Computed values

Calculations on V_O near the a-HfO2/1L-WSe2 interface (3.2 Å into the amorphous HfO2 from interface 1, at a site bonded to 3 Hf) with HSE06+D3(BJ) (remark: one site in one model; the defect moves or rebonds away from this site) yield a net spin polarization N↑ − N↓ in charge state +2 of 0.00 Bohr magnetons and a shortest Hf-Hf distance across the vacancy in charge state +2 of 3.46 Å.
Calculations on the gas-phase protolysis MnCp2 + HBr → MnCpBr + CpH with PW6B95-D3(BJ)//ωB97X-D3(BJ) (remark: the same calculation in ωB97M-V missed its lab check on activation energies; a ground state's spin is unsure) yield an activation enthalpy at 298 K (from separated reactants, sextet path) of 5.7 kJ/mol.
With HSE06, we obtain for C on N's site next to O on N's site in h-BN [P63/mmc] (at the measured lattice, charge +1, spin 1/2, about Cs symmetry) a total boron spin population of 0.14 electrons, a total carbon spin population of 0.60 electrons, a total nitrogen spin population of 0.26 electrons and a total oxygen spin population of 0.01 electrons.
Calculations on the reaction F(g) → F(surface) on F adsorbed on clean Si(111)-2×2 (adatom and rest-atom structure), 10.4 atoms/nm² (1.53 nm² cell) with r²SCAN+rVV10 (remark: this method missed its lab check on metals; a rebuilt layer, which a real surface needn't reach) yield an integral reaction energy at this coverage, averaged from zero coverage of -5.56 eV.
With HSE06 on r²SCAN geometries, we obtain for an O atom (bonded to 1 In, 1 Ga and 1 Zn; 3.74 Å from the defect) at interstitial H (charge -1; as H on metal; nearest metals Zn at 1.7 Å, In at 2.0 Å, Zn at 2.8 Å, In at 3.3 Å and Zn at 3.4 Å) in non-crystalline In–Ga–Zn oxide with [In]:[Ga]:[Zn] = 1:1:4 (remark: such values missed their lab check; a learned potential made the glass; usually not the lowest form at this charge) a ¹⁷O quadrupolar coupling constant C_Q of 4.88 MHz.
Calculations on the aqueous cleavage of the Si-O bond of SiF3-OSi(OH)F2 (a cluster model of SiO2) by HF with H3O⁺ (3 further explicit waters, etchant at 1 mol/L, its parts already together, associative path) with ωB97M-V/SMD//B3LYP-D4 (remark: this method missed its lab check) yield a product complex (PC) electronic energy relative to infinitely separated reactants of -56.1 kJ/mol.
With r²SCAN ΔSCF on r²SCAN+rVV10 geometries, we obtain for a surface F atom (bonded to Si, and to Hf of the adsorbate; 0.1 Å above the adsorbate-free surface's top heavy atom) beside intact adsorbed Hf(MeCp)2Me(OMe) on non-crystalline SiO2 carrying 4.1 fluorine atoms per nm² of surface (coverage 0.69 per nm²) (remark: its lab check passed, but had no case like this; one small patch, and a learned potential made the glass; the surface is metastable, as it has a lower form; partly dissociated, with a bond stretched by over 18%) a F 1s core ionization energy (relative to the vacuum level of the surface with no adsorbate, calibrated using one experimental peak) of 691.54 eV.
With PBEsol, we obtain for Bi diffusion within the Σ5 symmetric tilt grain boundary with (210) boundary plane and [001] tilt axis in fcc Cu (remark: the same calculation in r2SCAN missed its lab check; may depend on the cell's width) a minimum activation energy over directions, referenced to bulk diffusion of 0.22 eV and a Q_gb − Q_v + E_seg (minimum over directions, E_seg < 0 for segregation) of -1.64 eV.
With r²SCAN ΔSCF on r²SCAN+rVV10 geometries, we obtain for an O atom (bonded to H and C; donating an H bond to O) of intact adsorbed hexafluoroacetylacetone (enol) on bare (111)-oriented platinum surface (coverage 0.94 per nm²) (remark: not checked against measurements) a core-level O 1s binding-energy shift (relative to O bonded to H and C in gaseous Hhfac, after adding the adsorbate-free surface's work function) of -2.65 eV, an initial-state part of the O 1s shift (relative to O bonded to H and C in gaseous Hhfac, after adding the adsorbate-free surface's work function) of -0.06 eV and a final-state (screening) part of the O 1s shift (relative to O bonded to H and C in gaseous Hhfac, after adding the adsorbate-free surface's work function) of -2.59 eV.
Calculations on the reaction Mo(PF3)6(g) + 2 SiH3N(CH3)2(g) → MoSi2(s) + 6 PF3(g) + 2 CH3NCH2(g) + 4 H2(g), per Mo(PF3)6 consumed with ωB97M-V with measured sublimation enthalpies and rev-vdW-DF2's formation energy of the solid (remark: this method missed its lab check) yield a Δ_rH(298 K) of 3.36 eV.
Calculations on the N_O–V_In pair in cubic indium sesquioxide (charge 0, spin 1, on the In site with 6 O at a mean 2.19 Å, about C1 symmetry, nucleus: O with 4 In at 2.17 to 2.22 Å, 2.91 Å from the atom with the most spin) with DD-PBE0 on HSE06 geometries (remark: the sign means little, as η is near 1) yield a ¹⁷O quadrupolar coupling constant C_Q of -0.94 MHz.
With r²SCAN+rVV10, we obtain for a surface O atom (bonded to 2 H and Hf; donating an H bond to O; 0.2 Å below the adsorbate-free surface's top heavy atom) beside intact adsorbed HfCl4 on hydroxylated m-HfO2(-111) with 2.3 terminal OH, 2.3 bridging OH and 2.3 H2O per nm² (coverage 0.76 per nm²) (remark: a bond of the surface opens) a smallest bond length d(O–H) of 0.96 Å, a longest O-H bond distance of 0.99 Å, a length of the O–Hf bond of 2.25 Å and a H-bond distance between its own H and the accepting O atom of 1.74 Å.
Calculations on the gas-phase protolysis Hf(N(CH3)2)4 + N2H4 → Hf(N(CH3)2)3(NH2NH) + HN(CH3)2 with ωB97X-D3(BJ) yield a Hf–N internuclear separation for the new bond in the first-listed product of 2.06 Å, a MBO of the newly formed Hf–N bond in product 1 of 1.20, a q_Hirshfeld(Hf) in product 1 of 0.68 e, a H–N internuclear separation for the new bond in the second-listed product of 1.01 Å and a Mayer bond index for the H-N bond formed in the second product of 0.98.
With PBEsol ΔSCF on r²SCAN geometries, we obtain for an O atom (bonded to 3 Hf at 2.03 to 2.16 Å; 0.5 Å from the defect's centre; 3.7 Å into the monoclinic HfO2(010) from the electrode's outer plane) at an O vacancy (4.1 Å into the monoclinic HfO2(010) from the electrode's outer plane) in a stack of monoclinic HfO2(010) between platinum(111) electrodes (remark: atoms' shifts narrowly missed their lab check; one small model of the interface; atoms move off their sites; the defect has rebonded away from its first site; the shift's zero is unsure by a few tenths of an eV) an oxygen 1s core-electron binding energy relative to its average between 3 and 5.5 Å from the metal in defect-free monoclinic HfO2(010) of 0.07 eV, an O 1s initial-state BE shift relative to the average for atoms between 3 and 5.5 Å from the metal in pristine monoclinic HfO2(010) of 0.14 eV and a final-state relaxation contribution to the O 1s binding energy shift relative to the average for atoms 3 to 5.5 Å from the metal in pristine monoclinic HfO2(010) of -0.07 eV.
Calculations on SiH2(NEt2)2 adsorbed on Ge(100)-(2×1), with one Cl on each dimer atom (coverage 0.39 per nm², intact) with r²SCAN+rVV10 yield a smallest interatomic distance between non-bonded adsorbate Si and surface Cl atoms of 3.42 Å.
With r²SCAN+rVV10, we obtain for an O atom (in C6O5W; bonded to C, and to Al of the surface; O-C 1.21 Å, O-surface Al 1.94 Å) of reacted W(CO)6 (split into C6O5W (on Al and N) and O (on Al)) on bare AlN(10-10) (coverage 1.08 per nm²) (remark: other products may be lower) a vertical distance above the highest heavy atom of the adsorbate-free surface of 1.8 Å.